First-principles data

formula  space group  case  method  remark  result
TiSn₂S₂Te₂Se₂  C2/m, monoclinic  -  PET-OMat-S (machine-learned potential)  doubtful: it includes the strain energy of another functional's geometry  formation energy -0.4 eV/atom
HfB2  P-3m1  Er substituting for Hf, 1 in 18  PBEsol  -  density of states within about 0.4 eV of the Fermi level 0.143 states/eV per atom; spin polarisation near the Fermi level -50.24 %; net spin moment of the cell 2.687 μB; largest spin moment on one atom 2.701 μB